With GGA-PBEsol, we obtain for Zr2TiNb2N5 (I4mm) (remark: without LO-TO splitting) a highest zone-center phonon of 627 cm-1.
With vdW-DF2, we obtain for RhPCl2 (P3m1) (remark: without LO-TO splitting) a highest zone-center phonon of 543 cm-1.
Calculations on CdSn4Te5 (I4/m) with GGA-PBEsol (remark: without LO-TO splitting) yield a highest zone-center phonon of 110 cm-1.
With GGA-PBEsol, we obtain for SnHgS2 (R-3m) (remark: without LO-TO splitting) a highest zone-center phonon of 338 cm-1.
Calculations on WNi2 (P6/mmm) with GGA-PBEsol (remark: without LO-TO splitting) yield a highest zone-center phonon of 329 cm-1.
Calculations on Al5P3AsSb (R3m) with MACE-MPA-0 (machine-learned potential) (remark: without LO-TO splitting) yield a highest zone-center phonon of 440 cm-1.
Calculations on ordered V2In0.5Al0.5C (P-6m2) with PET-OMAD-S (machine-learned potential) (remark: without LO-TO splitting) yield a highest zone-center phonon of 697 cm-1.
With GGA-PBEsol, we obtain for HfV3C4 (R-3m) (remark: without LO-TO splitting) a highest zone-center phonon of 727 cm-1.
With MACE-MPA-0 (machine-learned potential), we obtain for CoPt5 (Cmmm) (remark: without LO-TO splitting) a highest zone-center phonon of 184 cm-1.
Calculations on Nb4B2SnAs (P-6m2) with GGA-PBEsol (remark: without LO-TO splitting) yield a highest zone-center phonon of 630 cm-1.
With GGA-PBEsol, we obtain for Ga2AlB2As5 (R3m) (remark: without LO-TO splitting) a highest zone-center phonon of 650 cm-1.
With PET-OMAD-S (machine-learned potential), we obtain for Ca5PdAg4 (P4/mmm) (remark: without LO-TO splitting) a highest zone-center phonon of 218 cm-1.
Calculations on BaSr2Sc2O6 (I4/mmm) with SevenNet-l3i5 (machine-learned potential) (remark: without LO-TO splitting) yield a highest zone-center phonon of 673 cm-1.
With GGA-PBEsol, we obtain for La2PtSi2 (C2/m) (remark: without LO-TO splitting) a highest zone-center phonon of 404 cm-1.
Calculations on Sr2InReO6 (P21/c) with MACE-MPA-0 (machine-learned potential) (remark: without LO-TO splitting) yield a highest zone-center phonon of 646 cm-1.
Calculations on PdNiIn2 (Fm-3m) with MACE-MPA-0 (machine-learned potential) (remark: without LO-TO splitting) yield a highest zone-center phonon of 144 cm-1.